DFT results

Formula; Space group; Case; Functional; Remark; Result
tetragonal Sc3GaN4; P4/mmm; in the unit cell of Sc3InN4; DFT (r2SCAN); -; "Voigt–Reuss–Hill shear modulus 127.4 GPa; isotropic Young's modulus in the Voigt–Reuss–Hill (VRH) scheme 301.7 GPa; elastic constant C11 370.1 GPa; elastic constant C12 15.44 GPa; elastic constant C13 104.3 GPa"
orthorhombic TiNbS4; Cmmm; -; MACE-MPA-0 (machine-learned potential); doubtful: the cell is unstable against strain in DFT; "Voigt–Reuss–Hill shear modulus 37.77 GPa; isotropic Young's modulus in the Voigt–Reuss–Hill (VRH) scheme 97.70 GPa; Hill-averaged Poisson ratio 0.293; isotropic aggregate VP 5.902 km/s; transverse sound velocity vt of the polycrystalline aggregate 3.193 km/s; θD^el 390.2 K"
Mg2TiGeO6; R3; -; rigid-ion Morse (force field); -; "Voigt–Reuss–Hill shear modulus 84.62 GPa; isotropic Young's modulus in the Voigt–Reuss–Hill (VRH) scheme 218.7 GPa; elastic constant C11 349.6 GPa; elastic constant C12 136.4 GPa; elastic constant C13 85.54 GPa; elastic constant C33 284.1 GPa"
rhombohedral Mg2PBr; R3m; in the unit cell of Mg2AsBr; DFT (LDA); -; "Voigt–Reuss–Hill shear modulus 11.45 GPa; isotropic Young's modulus in the Voigt–Reuss–Hill (VRH) scheme 30.02 GPa; elastic constant C11 58.06 GPa; elastic constant C12 27.28 GPa; elastic constant C13 12.80 GPa"
cubic Ca2TaTiO6; Fm-3m; -; MACE-MPA-0 (machine-learned potential); -; "Voigt–Reuss–Hill shear modulus 75.78 GPa; isotropic Young's modulus in the Voigt–Reuss–Hill (VRH) scheme 199.4 GPa; elastic constant C11 342.4 GPa; elastic constant C12 99.25 GPa; elastic constant C44 54.69 GPa; Hill-averaged Poisson ratio 0.316"
tetragonal Ta2PtCu; P4/mmm; -; SevenNet-l3i5 (machine-learned potential); -; "Voigt–Reuss–Hill shear modulus 35.58 GPa; isotropic Young's modulus in the Voigt–Reuss–Hill (VRH) scheme 100.4 GPa; elastic constant C11 205.5 GPa; elastic constant C12 190.7 GPa; elastic constant C13 162.6 GPa; elastic constant C33 260.0 GPa"
trigonal Ga2InP2Sb; P3m1; -; DFT (LDA); -; "Voigt–Reuss–Hill shear modulus 36.84 GPa; isotropic Young's modulus in the Voigt–Reuss–Hill (VRH) scheme 93.69 GPa; elastic constant C11 122.7 GPa; elastic constant C12 43.63 GPa; elastic constant C13 35.89 GPa; elastic constant C33 138.8 GPa"
tetragonal SrAg2BiP; I4mm; -; PET-OMat-S (machine-learned potential); -; "Voigt–Reuss–Hill shear modulus 16.58 GPa; isotropic Young's modulus in the Voigt–Reuss–Hill (VRH) scheme 44.59 GPa; elastic constant C11 78.66 GPa; elastic constant C12 24.27 GPa; elastic constant C13 42.32 GPa; elastic constant C33 56.90 GPa"
trigonal ZrSSe; P3m1; -; rev-vdW-DF2; -; "Voigt–Reuss–Hill shear modulus 24.59 GPa; isotropic Young's modulus in the Voigt–Reuss–Hill (VRH) scheme 59.86 GPa; elastic constant C11 120.8 GPa; elastic constant C12 24.96 GPa; elastic constant C13 8.77 GPa"
rhombohedral MoAg; R-3m; in the unit cell of MoCu; MACE-MPA-0 (machine-learned potential); -; "Voigt–Reuss–Hill shear modulus 73.31 GPa; isotropic Young's modulus in the Voigt–Reuss–Hill (VRH) scheme 208.4 GPa; elastic constant C11 569.0 GPa; elastic constant C12 414.0 GPa; elastic constant C13 319.2 GPa; elastic constant C33 734.0 GPa"
orthorhombic YSc3InN5; Cmcm; -; PET-OMat-S (machine-learned potential); -; "Voigt–Reuss–Hill shear modulus 117.2 GPa; isotropic Young's modulus in the Voigt–Reuss–Hill (VRH) scheme 287.6 GPa; highest zone-center phonon frequency of the computed cell 617.2 cm-1; ΔE relative to the I4mm configuration 3.996 meV atom⁻¹; Hill-averaged Poisson ratio 0.227; isotropic aggregate VP 7.833 km/s"
orthorhombic PtCoPd; Imm2; -; PET-OMat-S (machine-learned potential); -; "Voigt–Reuss–Hill shear modulus 73.52 GPa; isotropic Young's modulus in the Voigt–Reuss–Hill (VRH) scheme 193.5 GPa; Hill-averaged Poisson ratio 0.316; isotropic aggregate VP 4.402 km/s; transverse sound velocity vt of the polycrystalline aggregate 2.282 km/s; θD^el 314.5 K"